Relaxed structures from a DFT study of Cr on Ge's site at the perfect screw dislocation in Ge (Fd-3m)

They can include metastable forms and reference structures, such as a clean host or a free molecule. Learned potentials proposed many of the starting structures, and made any amorphous part.

The defect in the dipole's cell (CrGe575, charge -1, net moment 3 μB), relaxed in r2SCAN:
576
Lattice="21.2816 -19.7002 2.0054 20.7081 19.7002 -2.014 0 0 16.0607" pbc="T T T"
Ge 30.178 10.241 -1.007
Ge 27.848 9.455 -0.778
Ge 13.867 6.913 -0.664
Ge 13.869 9.374 -0.733
Ge 25.533 6.18 -0.567
Ge 16.188 10.213 -0.586
Ge 23.178 10.282 -0.57
Ge 16.182 12.674 -0.552
Ge 25.49 13.584 -0.61
Ge 18.556 6.139 -0.492
Ge 20.872 6.982 -0.482
Ge 20.859 9.442 -0.526
Ge 23.168 12.745 -0.516
Ge 18.499 13.511 -0.472
Ge 18.59 3.681 -0.346
Ge 18.471 15.971 -0.333
Ge 20.778 16.822 -0.31
Ge 20.706 19.278 -0.053
Ge 14.19 -0.474 0.047
Ge 27.935 -0.398 0.047
Ge 33.69 0.33 0.033
Ge 16.448 0.38 -0.036
Ge 40.795 0.403 0.005
Ge 5.836 0.471 0.086
Ge 25.756 -3.671 0.406
Ge 14.115 -2.939 0.372
Ge 5.716 2.921 0.373
Ge 36.083 3.647 0.416
Ge 28.076 -2.836 0.546
Ge 33.781 2.78 0.569
Ge 8.049 3.675 0.627
Ge 11.827 -6.3 0.746
Ge 11.836 -3.879 0.667
Ge 30.219 0.281 0.653
Ge 8.049 6.156 0.728
Ge 30.472 -6.937 0.856
Ge 31.36 6.944 0.866
Ge 31.359 9.41 0.946
Ge 10.361 9.434 1
Ge 9.474 -6.996 1.082
Ge 10.363 6.964 1.084
Ge 32.774 -6.087 1.196
Ge 32.74 -3.583 1.228
Ge 29.044 3.72 1.21
Ge 29.025 6.175 1.169
Ge 12.694 10.222 1.22
Ge 26.682 10.278 1.275
Ge 26.677 12.749 1.343
Ge 7.064 -2.777 1.438
Ge 12.755 2.8 1.401
Ge 15.052 6.11 1.391
Ge 24.364 7.004 1.449
Ge 17.362 9.405 1.437
Ge 24.353 9.464 1.418
Ge 15.009 13.497 1.442
Ge 15.073 3.648 1.546
Ge 22.046 6.165 1.533
Ge 17.373 6.945 1.488
Ge 19.681 10.244 1.481
Ge 19.668 12.703 1.528
Ge 21.982 13.545 1.517
Ge 4.75 -3.646 1.562
Ge 35.09 -2.91 1.59
Ge 26.728 2.89 1.578
Ge 10.754 -0.569 1.674
Ge 19.764 2.857 1.698
Ge 22.072 3.705 1.671
Ge 21.948 16.003 1.665
Ge 35.004 -0.457 1.922
Ge 26.646 0.434 1.924
Ge 17.541 -0.453 2.032
Ge 24.384 -0.41 1.997
Ge 2.284 0.437 1.99
Ge 12.971 0.371 1.962
Ge 19.843 0.402 1.976
Ge 37.317 0.386 2.01
Ge 6.974 -0.342 2.116
Ge 20.037 -16.841 2.278
Ge 22.344 -15.986 2.298
Ge 22.238 -3.701 2.301
Ge 17.595 -2.911 2.275
Ge 24.545 -2.854 2.344
Ge 22.323 -13.527 2.433
Ge 19.958 -6.999 2.437
Ge 22.272 -6.157 2.446
Ge 15.287 -3.758 2.381
Ge 37.267 2.834 2.365
Ge 4.544 3.74 2.387
Ge 17.664 -12.758 2.479
Ge 24.638 -12.684 2.509
Ge 17.654 -10.299 2.528
Ge 24.638 -10.223 2.542
Ge 19.971 -9.458 2.483
Ge 15.3 -6.216 2.521
Ge 15.346 -13.593 2.574
Ge 26.962 -6.917 2.617
Ge 10.625 -2.895 2.613
Ge 12.985 -9.507 2.733
Ge 26.955 -9.375 2.682
Ge 12.988 -7.055 2.739
Ge 29.32 -3.638 2.687
Ge 32.56 3.655 2.679
Ge 29.3 -6.113 2.808
Ge 9.202 3.008 2.761
Ge 32.548 6.118 2.812
Ge 9.103 0.597 3.047
Ge 30.179 10.253 3.01
Ge 30.051 0.614 3.149
Ge 33.97 -7.017 3.204
Ge 8.3 -6.135 3.16
Ge 30.202 3.028 3.227
Ge 11.551 6.12 3.163
Ge 27.862 6.975 3.242
Ge 27.854 9.445 3.247
Ge 8.315 -3.659 3.282
Ge 31.64 -2.864 3.328
Ge 11.554 3.648 3.31
Ge 13.863 9.408 3.281
Ge 13.874 6.941 3.353
Ge 16.19 10.22 3.427
Ge 23.175 10.274 3.442
Ge 25.485 13.572 3.392
Ge 18.548 6.132 3.521
Ge 25.531 6.188 3.451
Ge 20.866 6.975 3.529
Ge 20.855 9.435 3.487
Ge 16.178 12.679 3.461
Ge 23.165 12.735 3.495
Ge 18.495 13.518 3.543
Ge 36.272 -3.745 3.585
Ge 3.544 -2.841 3.632
Ge 16.264 2.821 3.615
Ge 25.554 3.73 3.578
Ge 38.583 -2.907 3.698
Ge 23.243 2.887 3.698
Ge 18.578 3.671 3.665
Ge 18.468 15.978 3.685
Ge 20.775 16.825 3.71
Ge 27.913 -0.353 3.929
Ge 3.377 -0.396 3.986
Ge 20.999 -0.423 4.016
Ge 38.54 -0.449 3.956
Ge 16.309 0.373 3.986
Ge 23.28 0.434 3.983
Ge 33.974 0.381 4.05
Ge 40.839 0.402 4.002
Ge 20.698 19.279 3.997
Ge 13.99 -0.49 4.097
Ge 5.635 0.457 4.066
Ge 23.521 -16.809 4.278
Ge 18.87 -16.024 4.326
Ge 18.763 -3.732 4.301
Ge 21.069 -2.879 4.275
Ge 18.791 -6.19 4.438
Ge 25.742 -3.646 4.422
Ge 14.112 -2.939 4.386
Ge 31.768 -0.575 4.372
Ge 5.713 2.921 4.391
Ge 36.074 3.648 4.437
Ge 18.839 -13.564 4.464
Ge 25.809 -13.503 4.519
Ge 21.154 -12.72 4.453
Ge 21.145 -10.259 4.493
Ge 23.463 -9.418 4.534
Ge 16.477 -7.029 4.517
Ge 23.454 -6.956 4.481
Ge 28.059 -2.792 4.543
Ge 14.17 -12.783 4.631
Ge 16.482 -9.488 4.552
Ge 25.773 -6.112 4.578
Ge 11.78 -3.692 4.642
Ge 33.755 2.808 4.59
Ge 28.13 -12.685 4.692
Ge 14.167 -10.33 4.694
Ge 28.132 -10.228 4.706
Ge 11.782 -6.173 4.746
Ge 7.993 3.859 4.683
Ge 8.003 6.279 4.76
Ge 30.469 -6.981 4.884
Ge 31.357 6.956 4.886
Ge 30.46 -9.442 4.959
Ge 10.366 9.43 5.02
Ge 31.358 9.419 4.962
Ge 9.467 -6.978 5.106
Ge 10.358 6.97 5.095
Ge 32.824 -6.288 5.214
Ge 29.033 6.173 5.237
Ge 32.829 -3.868 5.279
Ge 29.031 3.71 5.335
Ge 12.697 10.209 5.269
Ge 26.668 10.295 5.281
Ge 7.073 -2.819 5.42
Ge 12.765 2.763 5.449
Ge 15.049 6.1 5.406
Ge 24.348 9.465 5.433
Ge 26.662 12.755 5.357
Ge 22.038 6.169 5.546
Ge 17.372 6.94 5.505
Ge 24.355 7.006 5.464
Ge 17.361 9.403 5.452
Ge 19.683 10.243 5.496
Ge 19.67 12.705 5.541
Ge 15.015 13.487 5.468
Ge 21.989 13.547 5.53
Ge 4.755 -3.666 5.564
Ge 35.109 -2.936 5.605
Ge 26.707 2.921 5.603
Ge 15.082 3.63 5.567
Ge 9.07 0.55 5.69
Ge 19.757 2.859 5.708
Ge 22.065 3.711 5.682
Ge 21.956 16.009 5.678
Ge 26.773 0.47 5.92
Ge 17.534 -0.455 5.999
Ge 35.181 -0.474 5.96
Ge 6.853 -0.39 5.981
Ge 24.472 -0.391 6.01
Ge 19.816 0.403 5.967
Ge 37.441 0.374 6.026
Ge 12.856 0.327 6.127
Ge 2.29 0.433 6.061
Ge 20.051 -16.844 6.292
Ge 22.356 -15.995 6.312
Ge 22.243 -3.691 6.32
Ge 17.587 -2.91 6.282
Ge 22.33 -13.535 6.448
Ge 15.283 -3.76 6.4
Ge 24.552 -2.838 6.369
Ge 37.28 2.819 6.371
Ge 4.543 3.739 6.401
Ge 17.662 -12.754 6.497
Ge 24.644 -12.692 6.525
Ge 17.653 -10.295 6.546
Ge 19.971 -9.454 6.502
Ge 19.96 -6.995 6.457
Ge 15.302 -6.218 6.529
Ge 22.275 -6.15 6.465
Ge 15.344 -13.593 6.601
Ge 24.635 -10.234 6.557
Ge 26.951 -6.953 6.625
Ge 9.202 2.875 6.63
Ge 12.981 -9.495 6.72
Ge 26.96 -9.418 6.69
Ge 12.98 -7.036 6.705
Ge 29.267 -3.668 6.674
Ge 32.513 3.636 6.715
Ge 29.275 -6.137 6.817
Ge 10.628 -3.023 6.776
Ge 32.526 6.11 6.83
Ge 31.729 -0.632 6.966
Ge 30.175 10.252 7.027
Ge 10.726 -0.612 7.061
Ge 8.28 -6.133 7.184
Ge 31.623 -3.042 7.213
Ge 11.53 6.113 7.174
Ge 27.832 7.04 7.247
Ge 33.98 -7.039 7.284
Ge 8.277 -3.662 7.33
Ge 30.189 2.886 7.336
Ge 11.513 3.638 7.296
Ge 13.869 9.372 7.305
Ge 27.838 9.485 7.254
Ge 13.868 6.912 7.369
Ge 16.189 10.212 7.446
Ge 25.492 13.578 7.418
Ge 18.558 6.14 7.539
Ge 25.522 6.197 7.466
Ge 20.874 6.981 7.549
Ge 20.86 9.441 7.505
Ge 23.18 10.281 7.46
Ge 16.182 12.673 7.484
Ge 23.168 12.743 7.514
Ge 36.277 -3.756 7.607
Ge 3.564 -2.845 7.64
Ge 16.286 2.83 7.642
Ge 25.535 3.741 7.606
Ge 18.498 13.511 7.561
Ge 38.582 -2.91 7.723
Ge 23.228 2.893 7.712
Ge 18.594 3.682 7.687
Ge 18.468 15.971 7.704
Ge 20.775 16.821 7.724
Ge 33.848 0.309 7.917
Ge 38.532 -0.458 8.02
Ge 3.514 -0.396 8.016
Ge 20.967 -0.421 8.013
Ge 27.823 -0.395 8.016
Ge 16.452 0.383 7.999
Ge 23.26 0.437 7.964
Ge 40.812 0.402 8.041
Ge 20.698 19.276 7.994
Ge 14.193 -0.472 8.08
Ge 5.833 0.469 8.12
Ge 30.033 0.565 8.24
Ge 23.518 -16.808 8.306
Ge 18.875 -16.023 8.335
Ge 18.755 -3.726 8.313
Ge 21.06 -2.876 8.288
Ge 25.744 -3.665 8.435
Ge 14.117 -2.936 8.403
Ge 5.715 2.919 8.406
Ge 36.07 3.619 8.436
Ge 18.843 -13.565 8.476
Ge 25.812 -13.503 8.545
Ge 21.156 -12.722 8.463
Ge 21.145 -10.263 8.507
Ge 23.461 -9.421 8.548
Ge 16.467 -7.031 8.534
Ge 23.451 -6.962 8.496
Ge 18.781 -6.187 8.453
Ge 14.151 -12.776 8.647
Ge 16.475 -9.49 8.569
Ge 25.77 -6.127 8.589
Ge 28.061 -2.823 8.579
Ge 33.754 2.751 8.565
Ge 14.148 -10.308 8.707
Ge 11.838 -3.875 8.698
Ge 8.048 3.672 8.659
Ge 28.124 -12.666 8.76
Ge 28.127 -10.213 8.752
Ge 11.828 -6.295 8.777
Ge 8.048 6.152 8.762
Ge 30.462 -6.974 8.896
Ge 31.356 6.966 8.908
Ge 30.463 -9.439 8.976
Ge 10.36 9.426 9.038
Ge 31.362 9.427 8.98
Ge 9.474 -6.988 9.114
Ge 10.362 6.958 9.118
Ge 32.785 -6.189 9.24
Ge 29.001 6.274 9.23
Ge 32.78 -3.726 9.324
Ge 28.995 3.856 9.301
Ge 12.694 10.209 9.268
Ge 26.68 10.286 9.318
Ge 12.756 2.802 9.434
Ge 15.053 6.112 9.426
Ge 26.676 12.754 9.379
Ge 7.064 -2.779 9.469
Ge 17.374 6.946 9.52
Ge 24.363 7.009 9.489
Ge 17.363 9.405 9.47
Ge 24.353 9.469 9.453
Ge 19.682 10.244 9.513
Ge 15.006 13.493 9.48
Ge 21.983 13.544 9.549
Ge 4.751 -3.65 9.592
Ge 35.101 -2.939 9.616
Ge 26.714 2.919 9.608
Ge 15.075 3.65 9.579
Ge 22.046 6.167 9.568
Ge 19.668 12.703 9.561
Ge 10.755 -0.567 9.704
Ge 19.767 2.858 9.733
Ge 22.076 3.707 9.711
Ge 21.947 16.002 9.697
Ge 34.982 -0.493 9.948
Ge 26.629 0.458 9.943
Ge 24.373 -0.396 10.021
Ge 2.278 0.434 10.029
Ge 12.972 0.372 9.994
Ge 19.846 0.404 10.022
Ge 37.298 0.364 10.03
Ge 17.544 -0.451 10.071
Ge 6.973 -0.343 10.148
Ge 20.042 -16.842 10.31
Ge 22.347 -15.987 10.33
Ge 22.237 -3.698 10.331
Ge 17.597 -2.909 10.309
Ge 15.289 -3.755 10.413
Ge 24.541 -2.843 10.374
Ge 37.256 2.815 10.391
Ge 4.543 3.739 10.42
Ge 22.323 -13.529 10.465
Ge 17.657 -12.768 10.508
Ge 24.636 -12.687 10.54
Ge 19.967 -9.462 10.514
Ge 19.957 -7.002 10.468
Ge 22.271 -6.156 10.477
Ge 15.337 -13.612 10.601
Ge 17.65 -10.306 10.559
Ge 24.635 -10.227 10.573
Ge 26.955 -6.925 10.645
Ge 15.302 -6.212 10.553
Ge 10.626 -2.893 10.644
Ge 26.95 -9.382 10.712
Ge 29.306 -3.659 10.705
Ge 32.553 3.63 10.698
Ge 12.988 -9.499 10.766
Ge 12.99 -7.048 10.771
Ge 29.288 -6.127 10.835
Ge 30.119 0.579 10.813
Ge 9.202 3.008 10.793
Ge 32.55 6.099 10.833
Ge 30.18 10.259 11.047
Ge 9.103 0.597 11.078
Ge 8.301 -6.132 11.194
Ge 30.204 2.975 11.206
Ge 11.551 6.12 11.198
Ge 33.971 -7.035 11.271
Ge 8.316 -3.657 11.314
Ge 31.624 -2.908 11.308
Ge 11.554 3.648 11.343
Ge 27.86 7 11.314
Ge 13.863 9.408 11.326
Ge 27.852 9.464 11.301
Ge 13.874 6.941 11.391
Ge 25.485 13.572 11.428
Ge 25.534 6.192 11.491
Ge 20.856 9.435 11.519
Ge 16.19 10.221 11.461
Ge 23.175 10.275 11.476
Ge 16.177 12.68 11.498
Ge 23.165 12.735 11.528
Ge 36.262 -3.748 11.634
Ge 16.266 2.821 11.647
Ge 25.563 3.734 11.624
Ge 18.549 6.132 11.553
Ge 20.866 6.976 11.563
Ge 18.494 13.519 11.576
Ge 38.572 -2.908 11.735
Ge 3.545 -2.844 11.663
Ge 23.254 2.889 11.74
Ge 18.58 3.672 11.699
Ge 18.463 15.98 11.719
Ge 20.771 16.826 11.741
Ge 28.006 -0.328 11.864
Ge 38.487 -0.453 12.01
Ge 3.378 -0.398 12.02
Ge 16.309 0.374 12.021
Ge 23.314 0.436 12.035
Ge 40.802 0.396 12.044
Ge 20.688 19.28 12.027
Ge 13.99 -0.489 12.13
Ge 21.023 -0.419 12.059
Ge 33.874 0.316 12.058
Ge 5.635 0.457 12.099
Ge 31.63 -0.628 12.239
Ge 23.519 -16.811 12.312
Ge 18.769 -3.73 12.333
Ge 21.075 -2.876 12.309
Ge 18.86 -16.032 12.352
Ge 25.757 -3.633 12.44
Ge 14.113 -2.938 12.418
Ge 5.714 2.922 12.422
Ge 18.835 -13.571 12.494
Ge 21.151 -12.722 12.483
Ge 21.144 -10.26 12.524
Ge 16.478 -7.03 12.548
Ge 23.459 -6.951 12.511
Ge 18.792 -6.189 12.469
Ge 36.06 3.628 12.46
Ge 25.809 -13.503 12.551
Ge 16.481 -9.491 12.583
Ge 23.463 -9.415 12.565
Ge 25.779 -6.101 12.605
Ge 28.071 -2.763 12.556
Ge 33.749 2.761 12.604
Ge 14.168 -12.792 12.657
Ge 28.129 -12.684 12.724
Ge 14.167 -10.336 12.723
Ge 28.131 -10.226 12.737
Ge 11.78 -3.69 12.674
Ge 7.993 3.862 12.714
Ge 11.783 -6.169 12.778
Ge 8.004 6.283 12.791
Ge 30.464 -6.974 12.917
Ge 31.369 6.939 12.912
Ge 30.457 -9.436 12.991
Ge 31.361 9.407 12.989
Ge 9.468 -6.973 13.139
Ge 10.358 6.977 13.127
Ge 10.365 9.44 13.052
Ge 32.805 -6.25 13.258
Ge 32.773 -3.821 13.335
Ge 29.064 6.111 13.264
Ge 12.691 10.232 13.305
Ge 26.667 10.299 13.328
Ge 29.096 3.619 13.37
Ge 15.05 6.096 13.438
Ge 26.661 12.759 13.396
Ge 7.074 -2.819 13.452
Ge 12.765 2.762 13.48
Ge 17.371 6.94 13.536
Ge 24.356 7.004 13.502
Ge 17.362 9.403 13.483
Ge 24.348 9.464 13.468
Ge 19.683 10.244 13.527
Ge 15.01 13.498 13.5
Ge 4.756 -3.666 13.597
Ge 35.072 -2.934 13.64
Ge 26.746 2.909 13.636
Ge 15.081 3.627 13.598
Ge 22.039 6.168 13.579
Ge 19.671 12.705 13.571
Ge 21.989 13.549 13.561
Ge 9.071 0.551 13.72
Ge 19.76 2.858 13.741
Ge 22.069 3.709 13.717
Ge 21.958 16.01 13.707
Ge 26.912 0.463 13.94
Ge 17.54 -0.456 14.031
Ge 35.029 -0.48 14.05
Ge 6.855 -0.39 14.012
Ge 24.568 -0.386 14.047
Ge 19.825 0.403 14.001
Ge 2.283 0.434 14.09
Ge 37.332 0.357 14.078
Ge 12.852 0.326 14.158
Ge 20.039 -16.847 14.323
Ge 22.348 -15.996 14.342
Ge 17.589 -2.911 14.313
Ge 15.284 -3.761 14.431
Ge 22.259 -3.686 14.35
Ge 24.575 -2.837 14.399
Ge 37.257 2.812 14.405
Ge 4.542 3.742 14.431
Ge 22.33 -13.534 14.478
Ge 17.656 -12.762 14.526
Ge 19.97 -9.455 14.532
Ge 19.964 -6.994 14.487
Ge 22.281 -6.147 14.494
Ge 15.34 -13.608 14.625
Ge 24.646 -12.686 14.555
Ge 17.653 -10.3 14.575
Ge 24.642 -10.224 14.587
Ge 15.302 -6.219 14.559
Ge 12.982 -9.5 14.749
Ge 26.968 -9.398 14.719
Ge 12.981 -7.04 14.734
Ge 26.969 -6.925 14.653
Ge 29.317 -3.593 14.681
Ge 9.203 2.876 14.659
Ge 32.546 3.609 14.74
Ge 29.292 -6.079 14.841
Ge 10.627 -3.023 14.807
Cr 31.597 -0.195 14.802
Ge 32.539 6.089 14.853
Ge 10.724 -0.613 15.092
Ge 8.28 -6.132 15.218
Ge 31.616 -2.686 15.17
Ge 11.53 6.114 15.203
Ge 33.966 -7.007 15.32
Ge 30.298 2.633 15.316
Ge 11.513 3.64 15.326
Ge 27.853 6.997 15.267
Ge 8.276 -3.662 15.362
Ge 36.262 -3.744 15.638
Ge 25.553 3.722 15.634
Ge 3.564 -2.843 15.669
Ge 16.284 2.827 15.671
Ge 23.24 2.887 15.741
Ge 38.571 -2.908 15.755
Ge 38.506 -0.453 16.04
Ge 3.517 -0.393 16.041
Ge 20.994 -0.422 16.038
Ge 23.301 0.429 15.984
Ge 23.516 -16.806 16.335
Ge 18.76 -3.725 16.343
Ge 21.068 -2.876 16.316
Ge 18.858 -16.032 16.365
Ge 18.837 -13.571 16.505
Ge 21.152 -12.725 16.493
Ge 21.145 -10.266 16.536
Ge 23.455 -6.964 16.526
Ge 18.784 -6.186 16.482
Ge 25.814 -13.497 16.574
Ge 16.476 -9.49 16.598
Ge 23.462 -9.422 16.578
Ge 16.469 -7.031 16.564
Ge 25.775 -6.129 16.62
Ge 14.156 -12.781 16.673
Ge 14.15 -10.312 16.734
Ge 28.127 -12.655 16.789
Ge 28.134 -10.198 16.78
Ge 30.468 -9.411 17.004
